Computed values

| crystal | case | theory | remark | barrier height from the separately adsorbed reactants [eV] |
|---|---|---|---|---|
| surface reaction between Al(CH₃)₃I* and MoO₂I* giving Al(CH₃)₂I* and MoO₂(CH₃)I* on molybdenum (321) | - | RPBE//rev-vdW-DF2 | only an estimate, as no saddle converged; further bonds break past the saddle | 1.54 |
| reaction Ru(EtCp)(dmpd)* + O* → Ru(dmpd)* + cyclo[C(CH2CH3)(O)CHCHCHCH]* on Ru(10-15) | dmpd: 2,4-dimethylpentadienyl | optB88-vdW//rev-vdW-DF2 | the same calculation in rev-vdW-DF2 missed its lab check; the saddle is only one stage's, and another may be higher; a lower path, on which other bonds change too, may exist; the barrier may be far too high, as the path may not begin at the reactant's lowest pose; DFT didn't follow the whole path | 2.64 |